Simulation summary

## hydroxylated monoclinic HfO2(-111), with 2.3 terminal OH and 2.3 bridging OH per nm², I atom (bonded to Hf, and to Hf of the surface; one of 3 alike) of intact adsorbed HfI4, coverage 0.76 per nm²
PBEsol ΔSCF on r²SCAN+rVV10 geometries results
remark: not checked against measurements; at best metastable, as a reacted form is lower; a bond of the surface opens
I 3d5/2 core-level shift (CLS) from the line of I bound to Hf in gas-phase HfI4: -1.57 eV

## ligand-elimination step CuCl* + Si* → Cu* + SiCl* on Cu(111)
harmonic transition-state theory on r²SCAN+rVV10//rev-vdW-DF2 results
remark: the same calculation in rev-vdW-DF2 missed its lab check on barriers; the saddle is only one stage's, and another may be higher; DFT didn't follow the whole path
log10(k_rev/s⁻¹) at 300 °C, per site at unit coverages: 11.9